| formula | space group | case | theory | remark | ionization energy [eV] | measured |
|---|---|---|---|---|---|---|
| AgZnVO₄ | I-4 | (1 0 0) facet, 7.6 Å thick film | HISS | - | 8.54 | - |
| Pd₃Zn₂O₈ | C2/m | (1 1 0) facet, 10.0 Å thick film | rMS-RPBEl | - | 6.15 | - |
| Cs₂TeI₄ | I4/mmm | (1 0 1) facet, 12.9 Å thick film | hybrid DFT (HSE06) | - | 5.53 | - |
| TiHf₂S₆ | P-31m | 2D sheet, thickness of 2 layers | hybrid DFT (HSE06) | - | 6.73 | - |
| Mg₂SeI₂ | - | 2D sheet | r2SCAN+rVV10 | - | 6.47 | - |
| RbCl₃ | P-1 | (1 0 0) facet, 22.0 Å thick film | DFT-PBEsol | - | 6.77 | - |
| Ba4CaF10 | I4/m | (101) surface, 10.2 Å film | DFT (LDA) | - | 6.85 | - |
| YHBrI | P6₃mc | 2D sheet, thickness of 2 layers | DFT (LDA) | doubtful | 6.02 | - |
| ordered PtS₁.₅Se₀.₅ | P2₁/m | 2D sheet, layer number N = 1 | rev-vdW-DF2 | - | 6.27 | - |
| zinc oxide (ZnO) | R3m | (11-20) facet, 6.4 Å thick film | DFT (LDA) | - | 5.98 | ZnO (P63mc): ionisation energy 7.4 eV |
| WMoSe₂Te₂ | Cm | 2D sheet, thickness of 3 layers | DFT (LDA) | doubtful | 5.10 | - |
| ZrTi3S4Se4 | - | sheet | HSE03 | - | 5.46 | - |